* α-cristobalite SiO₂(101) slab bearing 4.9 single silanols (≡Si-OH) per square nanometer of surface, band of the O-H stretch of hydrogen-bonded OH bonded to Si (the lower in wavenumber of 2 such; one mode per cell) at the reacting site before the step Zr-O-H* + HfCl4 → Zr-O-HfCl3* + HCl (earlier: ZrCl4 binds at O-H and loses Cl as HCl, then H2O replaces the grafted group's Cl with OH, releasing HCl (three times)), cell area 1.6 nm²: DFT (PBEsol) (remark: such values missed their lab check in r2SCAN+rVV10) harmonic wavenumber 3055 cm-1